Computed values

DFT (PBEsol) predicts that the (100) surface of LaRhPdSbAs (P4/nmm) (17.9 Å film) has a γ_surf of 1.2 J/m².
DFT (PBEsol) gives the (001) surface of HfTiS4 (P21) (12.2 Å film) a γ_surf of 1.1 J/m².